Simulation summary

Ni<sub>12</sub>InSb<sub>3</sub> (P4/mmm, #123) / r2SCAN meta-GGA / Re ε<sub>r</sub> at 633 nm wavelength: -12 / imaginary permittivity ε″ at 633 nm: 20
CrVMoO<sub>6</sub> (P4<sub>2</sub>nm, #102) / r2SCAN+U / mean net atomic charge of Cr from Bader analysis: 1.94 e / mean net atomic charge of V from Bader analysis: 2.24 e / mean net atomic charge of Mo from Bader analysis: 2.69 e / mean net atomic charge of O from Bader analysis: -1.15 e
Sr<sub>2</sub>MnNi<sub>3</sub>As<sub>4</sub> (P-4m2, #115) / r2SCAN meta-GGA / E<sub>f</sub>: -0.74 eV/atom
ZrCr<sub>2</sub>CP (Cmcm, #63) / r2SCAN meta-GGA / zirconium 4d density of states at the Fermi energy per eV per zirconium atom: 0.46 / chromium 3d density of states at the Fermi energy per eV per chromium atom: 0.68 / carbon 2p density of states at the Fermi energy per eV per carbon atom: 0.061 / phosphorus 3p density of states at the Fermi energy per eV per phosphorus atom: 0.068
Ni<sub>5</sub>Pt<sub>2</sub>Cu<sub>2</sub> (C2/m, #12) / r2SCAN meta-GGA / nickel 3d density of states at the Fermi energy per eV per nickel atom: 1.23 / platinum 5d density of states at the Fermi energy per eV per platinum atom: 0.58 / copper 3d density of states at the Fermi energy per eV per copper atom: 0.23
Ba<sub>2</sub>CrTiSe<sub>6</sub> (P-3m1, #164) / r2SCAN+rVV10 / mean net atomic charge of Ba from Bader analysis: 1.51 e / mean net atomic charge of Cr from Bader analysis: 1.20 e / mean net atomic charge of Ti from Bader analysis: 1.71 e / mean net atomic charge of Se from Bader analysis: -0.99 e
IrZn<sub>4</sub>Ga (C2/c, #15) / r2SCAN meta-GGA / average interband contribution to Im(ε) in the 800–2500 nm range: 37
Ca<sub>2</sub>CrPt<sub>4</sub>Ge<sub>3</sub> (P-4m2, #115) / r2SCAN meta-GGA / Drude plasma energy ħΩ_p: 2.58 eV / root-mean-square Fermi velocity: 3.09 ×10⁵ m/s / ρ<sub>0λ</sub> product: 25.4 ×10⁻¹⁶ Ω m² / smallest intraband plasma frequency: 1.03 eV / maximum plasma frequency: 3.08 eV / ρ × λ (best axis): 18.1 ×10⁻¹⁶ Ω m²
BeZnSi<sub>2</sub>P<sub>4</sub> (I-4, #82) / r2SCAN meta-GGA / C11: 161 GPa / C12: 61.5 GPa / C13: 65.5 GPa / C33: 164 GPa / C44: 84.3 GPa / C66: 82.2 GPa
Zr5RhSb3 (P63/mcm) / r2SCAN meta-GGA / density of electronic states at ε<sub>F</sub>: 0.87 per eV per atom
Am<sub>4</sub>Zr<sub>3</sub>O<sub>12</sub> (P-1, #2) / r2SCAN meta-GGA / Am-site μ<sub>spin</sub> magnitude (incl. SOC): 5.15 μ_B
RbKSiSeS2 (C2/m) / r2SCAN+rVV10 / electron effective mass m<sub>e</sub>* at 21° to [101]: 0.64 m₀ / b-axis electron effective mass: 0.70 m₀ / electron effective mass along [10−1]: 2.6 m₀
Sc<sub>2</sub>CoCu (P4/mmm, #123) / r2SCAN meta-GGA / volume-normalised absorption cross-section of a small spherical particle in water over 400–700 nm: 19 μm²/μm³ / volume-normalised absorption cross-section of a small spherical particle in water over 700–1350 nm: 9.1 μm²/μm³
Sr2LaYS4 (P2/m) / r2SCAN+rVV10 / density of electronic states at ε<sub>F</sub>: 0.38 per eV per atom
AuTi<sub>4</sub>N<sub>3</sub> (P6<sub>3</sub>/mmc, #194) / r2SCAN meta-GGA / volume-normalised absorption cross-section of a small spherical particle in water over 400–700 nm: 23 μm²/μm³ / volume-normalised absorption cross-section of a small spherical particle in water over 700–1350 nm: 3.8 μm²/μm³
PaAt4 (C2/m) / r2SCAN+rVV10 / m<sub>dh</sub>*: 13 m₀ / N<sub>v</sub> at 300 K: 1.2e+21 cm⁻³ / separation of the two highest valence bands in the VBM spin channel: 0.01 eV
Rb<sub>3</sub>Np<sub>3</sub>ZrS<sub>8</sub> (R-3m, #166) / r2SCAN+rVV10 / average QTAIM atomic volume of Rb: 28.0 Å^3 / average QTAIM atomic volume of Np: 21.2 Å^3 / average QTAIM atomic volume of Zr: 13.0 Å^3 / average QTAIM atomic volume of S: 32.5 Å^3
Ag2MgCl5 (C2/m) / r2SCAN+rVV10 / ε″ (interband, 0.5 eV): 0.16 / ε″ (interband, 0.75 eV): 0.86 / ε″ (interband, 1 eV): 0.61 / ε″ (interband, 1.25 eV): 0.69 / ε″ (interband, 1.5 eV): 1.1 / ε″ (interband, 2 eV): 1.1
Li5SiN3 (C2/c) / HSE06 hybrid DFT / calculated minimum direct energy gap: 3.74 eV / calculated band-gap energy (incl. SOC): 3.63 eV
Sr<sub>2</sub>Rh<sub>4</sub>AgSn<sub>3</sub> (P-4m2, #115) / r2SCAN meta-GGA / NN Rh–Sn separation: 2.60 Å / NN Rh–Ag separation: 2.68 Å / NN Sr–Rh separation: 3.39 Å
Ba<sub>2</sub>ThS<sub>6</sub> (P4<sub>2</sub>/nmc, #137) / r2SCAN+rVV10 shifted to the HSE06 gap / calculated onset energy in excess of the band gap E<sub>g</sub>: 0.37 eV / E<sub>onset</sub> (direct absorption, α = 10/μm): 3.89 eV / absorption coefficient at 589 nm from direct transitions: 0.00 per μm / photovoltaic efficiency limit of a 0.5 μm film from direct optical transitions: 6.7 %
Rh<sub>6</sub>Be<sub>5</sub>As (Cmmm, #65) / r2SCAN meta-GGA / Re ε<sub>r</sub> at 633 nm wavelength: 1.5 / imaginary permittivity ε″ at 633 nm: 14
CaNi2Zn3 (P6/mmm) / r2SCAN meta-GGA / CIELAB lightness: 77 / a*: 0.00 / CIELAB yellow-blue coordinate b*: -7 / CIELAB chroma C*: 7
V4C2SbS (P-6m2) / r2SCAN meta-GGA / NN V–C separation: 2.04 Å / NN V–S separation: 2.44 Å / NN V–Sb separation: 2.84 Å
Cs<sub>2</sub>GaNpBr<sub>6</sub> (C2/m, #12) / r2SCAN+rVV10 / total magnetic moment per atom: 0.40 μB per atom
Ir2Zn6Ga (C2/m) / r2SCAN meta-GGA / NN Zn–Zn separation: 2.52 Å / NN Ir–Ga separation: 2.53 Å
apatite-type strontium chlorovanadate / r2SCAN shifted to the HSE06 gap / E<sub>onset</sub> (direct absorption, α = 1/μm): 5.64 eV / calculated onset energy in excess of the band gap E<sub>g</sub>: 0.05 eV / E<sub>onset</sub> (direct absorption, α = 10/μm): 5.72 eV / absorption coefficient at 589 nm from direct transitions: 0.00 per μm / photovoltaic efficiency limit of a 0.5 μm film from direct optical transitions: 0.0 %
Sc<sub>3</sub>AuSi<sub>3</sub> (Pnma, #62) / r2SCAN meta-GGA / E<sub>f</sub>: -0.84 eV/atom
Ca<sub>2</sub>IrGa<sub>12</sub> (P4/mmm, #123) / r2SCAN meta-GGA / Drude plasma energy ħΩ_p: 4.87 eV / root-mean-square Fermi velocity: 7.59 ×10⁵ m/s / ρ<sub>0λ</sub> product: 17.6 ×10⁻¹⁶ Ω m² / smallest intraband plasma frequency: 2.47 eV / maximum plasma frequency: 5.70 eV / ρ × λ (best axis): 13.4 ×10⁻¹⁶ Ω m²
Sb2SeSI2 (Pm) / r2SCAN+rVV10 / b-axis electron effective mass: 0.22 m₀ / electron effective mass m<sub>e</sub>* at 3° to [10−1]: 0.34 m₀ / electron effective mass m<sub>e</sub>* at 23° to [101]: 0.77 m₀
ordered Sr<sub>0.5</sub>Ca<sub>0.5</sub>Ag (Pmma, #51) / r2SCAN meta-GGA / K<sub>0</sub>: 34 GPa
double perovskite Cs<sub>2</sub>KInF<sub>6</sub> / r2SCAN shifted to the HSE06 gap / long-wavelength limit of the optical refractive index n<sub>∞</sub>: 1.48 / ion-clamped dielectric constant: 2.19 / refractive index at a wavelength of 589 nm: 1.49 / Abbe number V<sub>d</sub>: 87 / E<sub>onset</sub> (direct absorption, α = 1/μm): 8.22 eV / calculated onset energy in excess of the band gap E<sub>g</sub>: 0.39 eV